Calculated properties

Compound & Space group & Method & Theoretical band gap [eV] \\
\hline
Ca$_2$As$_2$O$_7$ (dicalcium diarsenate) & P-1 & an optimally tuned hybrid with spin-orbit coupling & 6.94 \\